Simulation summary

Ti$_{4}$CN$_{3}$ [Cmmm, no. 65] was studied in r2SCAN meta-GGA, where its ΔE$_{f}$ equals -1.77 eV per atom. Within HLE17, AgInSe$_{2}$ [P4$_{2}$/m, no. 84] (+1% [100] uniaxial strain, lateral dimensions fixed) is found to have an orientationally averaged effective hole mass (harmonic average) of 1.734 m_e.